First-principles data

PBE gives tetragonal ordered Hg0.5Zn0.5Te [P-4m2] (+3% biaxial (110) strain at constant perpendicular cell length) (remark: without LO-TO splitting) a maximum zone-center phonon frequency (no LO-TO splitting) of 151 1/cm. GFN1-xTB (tight binding) predicts that cubic ordered Sn0.625Si0.375 [P-43m] (remark: without LO-TO splitting) has a maximum zone-center phonon frequency (no LO-TO splitting) of 353 1/cm. PET-OMat-S (machine-learned potential) predicts that orthorhombic Ga2InP2Sb [Imm2] (remark: without LO-TO splitting) has a maximum zone-center phonon frequency (no LO-TO splitting) of 337 1/cm. PBE predicts that W2Mo [P-3m1] (+3% biaxial strain in the (0001) plane, other dimensions held) (remark: without LO-TO splitting) has a maximum zone-center phonon frequency (no LO-TO splitting) of 194 1/cm. rev-vdW-DF2 gives WMoSTe3 [P3m1] (+1% biaxial strain in the (0001) plane) (remark: without LO-TO splitting) a maximum zone-center phonon frequency (no LO-TO splitting) of 385 1/cm. PBEsol gives orthorhombic aluminum trihydride [Pnnm] (uniaxial strain ε = +1% along [100]) (remark: without LO-TO splitting) a maximum zone-center phonon frequency (no LO-TO splitting) of 1993 1/cm. MACE-MPA-0 (machine-learned potential) predicts that Pb2ZrTiO6 [Pmm2] (remark: doubtful: it relaxed to a cell whose proportions differ from the given one's by over 8%; without LO-TO splitting) has a maximum zone-center phonon frequency (no LO-TO splitting) of 739 1/cm. PBEsol gives MoRu [P4/mmm] (remark: without LO-TO splitting) a maximum zone-center phonon frequency (no LO-TO splitting) of 214 1/cm.